At the PBEsol level, Hg5S2SeTe2 (space group R3m, rhombohedral) shows a bulk elastic modulus of 48 GPa.
According to Stillinger-Weber (force field), Zn4SSe2Te (space group I-42m, tetragonal) (uniaxial strain ∥ [001]: -2%) has a mean atomic volume of 23 Å³/atom.